Simulation summary

the (1 0 0) stannite copper cadmium germanium sulfide surface (13.6 Å slab) was studied in SG4, where its VBM depth below vacuum equals 5.7 eV.
An atomically thin sheet of I2 S2 Ti1 (C2/m) (3L) was studied in r²SCAN+SOC, where its VBM depth below vacuum equals 5.8 eV.